First-principles data

[HSE06 hybrid DFT] ScPtAg (100) surface (space group P4/nmm), 8.7 Å film: calculated band gap = 0.0 eV